Simulation summary

We ran LAK on r2SCAN geometries on an O atom (of a hydroxyl; neighbours Ga at 1.92 Å (which has 5 O), Zn at 2.07 Å (4 O), In at 2.52 Å (5 O); H at 0.992 Å; 0.99 Å from the defect) at interstitial H (charge +1; as a hydroxyl; nearest metals Zn at 2.3 Å, Ga at 2.4 Å, Zn at 2.7 Å, In at 2.8 Å and Ga at 2.9 Å) in amorphous In-Ga-Zn oxide (In:Ga:Zn = 3:1:2) (remark: such values missed their lab check; a learned potential made the glass) and found that its oxygen-17 quadrupolar coupling C_Q is -5.37 MHz and its quadrupolar asymmetry is 0.51.

When an O vacancy (charge +1; the missing O was bonded to 3 Ga; nearest metals Ga at 1.9 Å, Ga at 2.1 Å, Ga at 2.3 Å, Ga at 3.3 Å and In at 3.4 Å) in amorphous In-Ga oxide (In:Ga = 1:1) is calculated with r2SCAN (remark: not checked against measurements; a learned potential made the glass; the structure isn't a minimum in HSE06; it may ionize in a larger cell; this form is never the stable one in HSE06), the standard deviation of the full EPR spectrum due to In, Ga and H hyperfine splittings is 71.0 mT, the standard deviation of the full EPR spectrum due to In, Ga and H hyperfine splittings excluding the largest-contributing nucleus is 26.3 mT and the participation ratio (PR) of the spin density as a fraction of a roughly 180-atom cell is 0.046.

When a pair of neutral Mg and Ca atoms in vacuum (lowest electronic state found, head-on collision, vs. center-of-mass energy) is calculated with scalar-relativistic r2SCAN (remark: not checked against measurements), the distance of closest approach at 1 eV is 2.551 Å, the distance of closest approach at 3 eV is 2.101 Å, the distance of closest approach at 10 eV is 1.579 Å, the distance of closest approach at 30 eV is 1.246 Å, the distance of closest approach at 100 eV is 0.910 Å and the distance of closest approach at 300 eV is 0.628 Å.

We ran HSE06 on B_Mg in rutile MgF2 (chemical potentials referenced to the elemental phases) (remark: not checked against measurements) and found that its defect formation enthalpy with the Fermi energy at midgap is 4.86 eV, its stable charge state q at midgap E_F is 1 e, its E_form at the VBM (q = +1) is 0.12 eV, its E_form at the VBM (q = 0) is 7.82 eV and its E_form at the VBM (q = -1) is 15.98 eV.

We ran ωB97M-V//ωB97X-D3(BJ) on the gas-phase dissociation GeH2(NMe2)⁻ → GeH(NMe2)⁻ + H (remark: not checked against measurements) and found that its energy of dissociation at 0 K is 2.96 eV.

We ran HSE06 on r2SCAN geometries on an O atom (bonded to 2 In and 2 Zn; 3.46 Å from the defect) at an O vacancy (charge +2; the missing O was bonded to 4 Zn; nearest metals Zn at 2.4 Å, Zn at 2.5 Å, Zn at 2.6 Å, Zn at 2.6 Å and Zn at 3.3 Å) in amorphous In-Zn oxide (In:Zn = 1:3) (remark: such values missed their lab check; a learned potential made the glass; includes a lasting rearrangement of the glass) and found that its oxygen-17 quadrupolar coupling C_Q is -2.09 MHz.

When the gas-phase dissociative ionization e⁻ + AlEtCl → AlEt + Cl⁺ + 2 e⁻ is calculated with ωB97M-V//ωB97X-D3(BJ) (remark: not checked against measurements), the E_th (thermochemical, 0 K) is 16.56 eV.

We ran RPBE-D3//r2SCAN+rVV10 on Hf(NMe2)4 adsorbed on bare MgO(100) (intact molecule, surface coverage 0.71 nm^-2) (remark: not checked against measurements) and found that its adsorption energy, defined as E(adsorbate/surface) − E(surface) − E(free adsorbate) is -2.06 eV.